Simulation summary

DFT-PBEsol run on monoclinic Ga2AlTe4 (C2) (remark: doubtful: the cells may differ in a second way, such as a distortion that only some of them made, so their differences needn't come from the stated change) finished: average DOS within approximately ±0.4 eV of the Fermi level = 0.459 states/eV per atom, configurational energy (I-42m ordering taken as zero) = 20.71 meV atom⁻¹
PBEsol+DMFT run on CoPt7 (I4/mmm), -0.8% biaxial strain in the (001) plane finished: max. long-lived d moment (PM state) = 1.785 Bohr magnetons, largest instantaneous d-shell magnetic moment = 2.008 Bohr magnetons
DFT-PBEsol run on Ti4Ag3AuHg8 (I4/mmm) finished: volume per atom = 18.8 Å³ per atom
PET-OMat-S (machine-learned potential) run on tetragonal TiNi4Pt5 (P4/mmm) finished: elastic modulus C44 = 108.4 GPa, Poisson's ratio (Voigt–Reuss–Hill average) = 0.328, vL (polycrystal) = 4.516 km/s, transverse elastic wave velocity in the polycrystal = 2.286 km/s, θD from elastic constants = 318.6 K